DFT results

Compound & Space group & Theory & Result \\
\hline
Co2OF3 & Cmcm & r2SCAN+U & per-atom electron population of the occupied Co(3d) states 7.0; occupied Co 3d band center relative to the valence band maximum -3.47 eV; per-atom electron population of the occupied O(2p) states 5.0; occupied O 2p band center relative to the valence band maximum -2.96 eV; per-atom electron population of the occupied F(2p) states 5.7; occupied F 2p band center relative to the valence band maximum -4.54 eV \\
rhodium pentafluoride & C2/c & r2SCAN+rVV10 & per-atom electron population of the occupied Rh(4d) states 6.4; occupied Rh 4d band center relative to the valence band maximum -4.53 eV; per-atom electron population of the occupied F(2p) states 5.4; occupied F 2p band center relative to the valence band maximum -3.41 eV \\
Ga$_{3}$ZnAg$_{4}$Ca$_{2}$ & P$\bar{4}$m2 & DFT-r2SCAN & per-atom electron population of the occupied Ga(4p) states 2.8; band center ε_4p − E$_{F}$ of occupied Ga states -2.44 eV \\
C15H19NO2S & P-1 & r2SCAN+rVV10 & per-atom electron population of the occupied N(2p) states 3.4; occupied N 2p band center relative to the valence band maximum -3.74 eV; per-atom electron population of the occupied S(3p) states 1.6; occupied S 3p band center relative to the valence band maximum -7.16 eV \\
tetragonal RuSbO4 & I41md & DFT-r2SCAN & per-atom electron population of the occupied O(2p) states 5.0; occupied O 2p band center relative to the valence band maximum -5.33 eV \\
Pu$_{2}$InBr$_{6}$ & P$\bar{3}$1m & r2SCAN+U & per-atom electron population of the occupied Br(4p) states 5.3; occupied Br 4p band center relative to the valence band maximum -4.37 eV \\
ZnTiN2 & Pna21 & DFT-r2SCAN & per-atom electron population of the occupied Zn(3d) states 9.9; occupied Zn 3d band center relative to the valence band maximum -5.28 eV; per-atom electron population of the occupied Ti(3d) states 2.2; occupied Ti 3d band center relative to the valence band maximum -2.34 eV; per-atom electron population of the occupied N(2p) states 4.4; occupied N 2p band center relative to the valence band maximum -2.21 eV \\
C$_{10}$H$_{16}$BrN$_{2}$S$_{4}$Sb & P$\bar{1}$ & r2SCAN+rVV10 & per-atom electron population of the occupied Br(4p) states 5.6; occupied Br 4p band center relative to the valence band maximum -0.95 eV \\
TaMg$_{2}$AcN$_{4}$ & Pmn2$_{1}$ & DFT-r2SCAN & per-atom electron population of the occupied Ac(6d) states 1.6; occupied Ac 6d band center relative to the valence band maximum -2.41 eV; per-atom electron population of the occupied Ac(5f) states 0.5; occupied Ac 5f band center relative to the valence band maximum -2.00 eV; per-atom electron population of the occupied Ta(5d) states 3.0; occupied Ta 5d band center relative to the valence band maximum -2.79 eV \\
Ti5Pd4P4 & I4/m & DFT-r2SCAN & per-atom electron population of the occupied Ti(3d) states 3.0; band center ε_3d − E$_{F}$ of occupied Ti states -2.14 eV; per-atom electron population of the occupied Pd(4d) states 9.2; band center ε_4d − E$_{F}$ of occupied Pd states -3.89 eV; per-atom electron population of the occupied P(3p) states 3.8; band center ε_3p − E$_{F}$ of occupied P states -4.71 eV \\
SnPd$_{3}$Te & Pmc2$_{1}$ & DFT-r2SCAN & per-atom electron population of the occupied Pd(4d) states 9.3; band center ε_4d − E$_{F}$ of occupied Pd states -3.25 eV; per-atom electron population of the occupied Sn(5s) states 1.4; band center ε_5s − E$_{F}$ of occupied Sn states -7.97 eV; per-atom electron population of the occupied Sn(5p) states 2.5; band center ε_5p − E$_{F}$ of occupied Sn states -4.06 eV \\
GaMnHf$_{2}$ & P4/mmm & DFT-r2SCAN & per-atom electron population of the occupied Hf(5d) states 3.1; band center ε_5d − E$_{F}$ of occupied Hf states -2.58 eV; per-atom electron population of the occupied Mn(3d) states 5.9; band center ε_3d − E$_{F}$ of occupied Mn states -1.76 eV; per-atom electron population of the occupied Ga(4s) states 1.1; band center ε_4s − E$_{F}$ of occupied Ga states -7.46 eV \\
NiCrSi & P$\bar{6}$2m & DFT-r2SCAN & per-atom electron population of the occupied Cr(3d) states 5.1; band center ε_3d − E$_{F}$ of occupied Cr states -2.19 eV; per-atom electron population of the occupied Ni(3d) states 8.9; band center ε_3d − E$_{F}$ of occupied Ni states -2.61 eV; per-atom electron population of the occupied Si(3p) states 3.1; band center ε_3p − E$_{F}$ of occupied Si states -4.15 eV \\
Sc$_{4}$AuSeS$_{2}$ & P2/m & DFT-r2SCAN & per-atom electron population of the occupied Au(5d) states 9.6; band center ε_5d − E$_{F}$ of occupied Au states -5.40 eV; per-atom electron population of the occupied Sc(3d) states 2.0; band center ε_3d − E$_{F}$ of occupied Sc states -2.91 eV; per-atom electron population of the occupied Se(4p) states 4.7; band center ε_4p − E$_{F}$ of occupied Se states -4.75 eV \\
Ru$_{2}$YLaSi$_{4}$ & Pm & DFT-r2SCAN & per-atom electron population of the occupied La(5d) states 2.3; band center ε_5d − E$_{F}$ of occupied La states -2.69 eV; per-atom electron population of the occupied La(4f) states 0.2; band center ε_4f − E$_{F}$ of occupied La states -1.90 eV; per-atom electron population of the occupied Y(4d) states 2.1; band center ε_4d − E$_{F}$ of occupied Y states -2.56 eV \\
C$_{6}$H$_{12}$N$_{2}$O$_{5}$ & C2/c & r2SCAN+rVV10 & per-atom electron population of the occupied C(2p) states 2.4; occupied C 2p band center relative to the valence band maximum -5.24 eV; per-atom electron population of the occupied H(1s) states 0.6; occupied H 1s band center relative to the valence band maximum -5.51 eV; per-atom electron population of the occupied O(2p) states 4.5; occupied O 2p band center relative to the valence band maximum -3.34 eV \\
GaAuY$_{2}$ & Amm2 & DFT-r2SCAN & per-atom electron population of the occupied Ga(4p) states 2.6; band center ε_4p − E$_{F}$ of occupied Ga states -1.78 eV \\
Al$_{7}$Y$_{6}$ & R$\bar{3}$m & DFT-r2SCAN & per-atom electron population of the occupied Y(4d) states 2.1; band center ε_4d − E$_{F}$ of occupied Y states -1.48 eV; per-atom electron population of the occupied Al(3p) states 2.3; band center ε_3p − E$_{F}$ of occupied Al states -2.80 eV \\
Zn$_{3}$NiSr$_{4}$ & Pmm2 & DFT-r2SCAN & per-atom electron population of the occupied Ni(3d) states 9.2; band center ε_3d − E$_{F}$ of occupied Ni states -1.32 eV; per-atom electron population of the occupied Zn(3d) states 10; band center ε_3d − E$_{F}$ of occupied Zn states -7.32 eV \\
BiNb$_{2}$Ti$_{6}$ & P2$_{1}$/m & DFT-r2SCAN & per-atom electron population of the occupied Ti(3d) states 2.9; band center ε_3d − E$_{F}$ of occupied Ti states -1.17 eV; per-atom electron population of the occupied Nb(4d) states 4.5; band center ε_4d − E$_{F}$ of occupied Nb states -1.58 eV; per-atom electron population of the occupied Bi(6s) states 1.6; band center ε_6s − E$_{F}$ of occupied Bi states -12.02 eV \\
Cs2ZnPH & P21/m & r2SCAN+rVV10 & per-atom electron population of the occupied H(1s) states 1.6; occupied H 1s band center relative to the valence band maximum -3.25 eV \\
Ba2YInSe5 & Cmc21 & r2SCAN+rVV10 & per-atom electron population of the occupied Ba(5p) states 6.0; occupied Ba 5p band center relative to the valence band maximum -12.16 eV; per-atom electron population of the occupied Y(4d) states 1.8; per-atom electron population of the occupied In(5s) states 1.0; occupied In 5s band center relative to the valence band maximum -5.90 eV; per-atom electron population of the occupied In(5p) states 1.6 \\
NiCs$_{2}$As$_{2}$ & Cmcm & r2SCAN+rVV10 & per-atom electron population of the occupied Cs(5p) states 5.9; occupied Cs 5p band center relative to the valence band maximum -10.04 eV; per-atom electron population of the occupied Ni(3d) states 8.9; occupied Ni 3d band center relative to the valence band maximum -1.23 eV; per-atom electron population of the occupied As(4s) states 1.7; occupied As 4s band center relative to the valence band maximum -10.72 eV \\
CuMo6Se6 & C2/m & r2SCAN+rVV10 & per-atom electron population of the occupied Cu(3d) states 9.7; band center ε_3d − E$_{F}$ of occupied Cu states -1.95 eV; per-atom electron population of the occupied Mo(4d) states 5.1; band center ε_4d − E$_{F}$ of occupied Mo states -2.33 eV; per-atom electron population of the occupied Se(4p) states 4.4; band center ε_4p − E$_{F}$ of occupied Se states -3.14 eV \\